First-principles data

Formula, Symmetry, Theory, Remark, Formation energy referenced to the P3m1 phases of In2Ga2SSe3 and In2Al2SSe3 [meV atom⁻¹]
In4Al3GaS2Se6, P3m1, B3LYP, doubtful: it includes the strain energy of another functional's geometry, -4.374
In2AlGaSSe3, P3m1, revPBE+D3(BJ), doubtful: it includes the strain energy of another functional's geometry, -9.566